Calculated properties

Ta3Nb4CN6 (I4mm), Sb(Nb) center (site 3 of 4), 25% Sb substitution / DFT (LDA) / density of states within about 0.4 eV of the Fermi level: 0.458 states/eV per atom